Simulation summary

| formula | case | method | remark | result |
|---|---|---|---|---|
| CCH2NH2(ads) → CCHNH2(ads) + H(ads) on CoSi2(110) with mixed Co/Si termination | - | RPBE//rev-vdW-DF2 | not checked against measurements | reaction energy for separately adsorbed reactants and products 0.08 eV |
| low-cristobalite SiO2 (101) facet terminated by single silanols at 4.9/nm² | adsorbed product of the step O-SiH(NMe2)2* + H2O2 → O-Si(NMe2)2(OH)* + H2O (earlier: SiH(NMe2)3 binds at O-H and loses NMe2 as HNMe2), surface concentration Γ = 0.61 nm⁻² | r2SCAN on r2SCAN+rVV10 geometries | the product may have lower forms | vacuum-level shift upon adsorption (vs. the adsorbate-free surface) -0.64 eV |